Calculated properties

Formula & Case & Functional & Remark & Energy of the highest occupied state referenced to the atom-side vacuum level [eV] & Energy of the lowest unoccupied state referenced to the atom-side vacuum level [eV] \\
\hline
single Ir atom on suspended 1H-MoS$_2$ monolayer with a 21.8° 5-7 tilt grain boundary having S-S bonds & adsorbed state, 120-atom supercell of the sheet & HSE06+rVV10 on r2SCAN+rVV10 geometries & the cell has a second, opposite boundary & -5.80 & -5.42 \\
Al adatom on a free-standing 1H-MoS$_2$ monolayer with a nearest-neighbour S divacancy in the top layer & where the adatom comes to rest from above, 2D periodic sheet model with 79 atoms & HSE06+rVV10 on r2SCAN+rVV10 geometries & - & -5.59 & -4.79 \\